formula	system	method	remark	surface stress along the 5.08 Å cell edge (tensile positive) [N/m]	in-plane surface stress normal to the 5.08 Å lattice vector (positive = tensile) [N/m]	absolute off-diagonal component of the surface stress tensor, with one axis along the 5.08 Å cell edge [N/m]
free-standing (110) slab of polar orthorhombic (Pca21) ZrO₂ with 8 cation layers	polar axis c, with 5 H2O taken up on each face per 37 Å² cell	r2SCAN+rVV10	not checked against measurements	-0.76	-1.19	0.00